Calculated properties

Task: estimate the GGA-PBEsol result for a (001)-oriented beta-AlGaO3 surface (11.1 Å film).
Answer: IP 6.70 eV

Q: What does optB88-vdW give for a (100)-oriented ZnAg2SiSe4 surface (I-4, no. 82) (6.0 Å film)?
A: The IP is 5.67 eV.

Task: estimate the GGA-PBE result for the (010) surface of GeSiN2O (Cc) (5.7 Å film).
Answer: IP 6.36 eV

Q: What does r2SCAN meta-GGA give for a freestanding sheet of In2TeS (remark: doubtful)?
A: The IP is 5.30 eV.

Task: estimate the rev-vdW-DF2 result for a freestanding sheet of Pt2Sn2S4TeSe3 (remark: doubtful).
Answer: IP 5.40 eV

Task: estimate the GGA-PBEsol result for the (110) surface of Pb3S2Se (I4/mmm) (6.1 Å film).
Answer: IP 4.51 eV

Measurements on SiO2 (amorphous) find an ionisation energy of 9.4 eV.
Q: What does PBE+D3(BJ) give for the (0001) surface of α-quartz SiO2 (P3221) (10.9 Å film)?
A: The IP is 8.36 eV.

Task: estimate the GGA-PBEsol result for a (010)-oriented Sn3Te2 surface (P2_1/m, no. 11) (6.0 Å film).
Answer: IP 4.34 eV

Task: estimate the PBE+D3(BJ) result for a freestanding sheet of indium monosulfide (P6_3/mmc, no. 194) (3 layers).
Answer: IP 6.00 eV

Q: What does PW91 give for a (0001)-oriented film of silicon nitride (about 7 Å thick, with As for the outermost N)?
A: The IP is 5.38 eV.

Q: What does HSE06 hybrid DFT give for a freestanding sheet of Si3H (with Br for the outermost H)?
A: The IP is 5.91 eV.

Q: What does HSE06 hybrid DFT give for a sheet of WS2?
A: The IP is 6.08 eV.

Task: estimate the r2SCAN+rVV10 result for a sheet of r-BN (R3m) (2 layers) (remark: doubtful).
Answer: IP 5.97 eV

Task: estimate the GGA-PBEsol result for the (010) surface of Sn2SiGe3 (Cm) (8.5 Å film, hydrogen-capped).
Answer: IP 4.59 eV

Task: estimate the r2SCAN meta-GGA result for a sheet of ZrTiP2Cl2 (remark: doubtful).
Answer: IP 6.77 eV

Task: estimate the GGA-PBE result for a freestanding sheet of 1T-platinum diselenide (P-3m1, no. 164) (1 layer).
Answer: IP 5.65 eV

Task: estimate the GGA-PBEsol result for a (010)-oriented TaAlLi4O6 surface (Amm2, no. 38) (10.3 Å film).
Answer: IP 5.12 eV

Task: estimate the r2SCAN meta-GGA result for a (11-20)-oriented Pb5S3SeTe surface (R3m, no. 160) (8.6 Å film).
Answer: IP 4.81 eV

Task: estimate the HSE06@PBE result for a (100)-oriented AlLaCaO4 surface (I4mm, no. 107) (5.6 Å film).
Answer: IP 5.04 eV

Q: What does r2SCAN+D3(BJ) give for a sheet of Bi5SbTe9 (Cm) (1 layer)?
A: The IP is 5.43 eV.

Task: estimate the PBE0@PBE result for a freestanding sheet of WSeTe (remark: doubtful).
Answer: IP 5.83 eV

Q: What does GGA-PBEsol give for a (010)-oriented Hg2CdTe3 surface (Imm2, no. 44) (6.9 Å film)?
A: The IP is 5.11 eV.

Task: estimate the r2SCAN meta-GGA result for a (11-20)-oriented film of potassium yttrium tetrafluoride (about 8 Å thick (on the ordered crystal's own axes), with Rb for the outermost K).
Answer: IP 7.91 eV

Q: What does HSE06@PBE give for a sheet of Sn6MgZnO8 (remark: doubtful)?
A: The IP is 5.54 eV.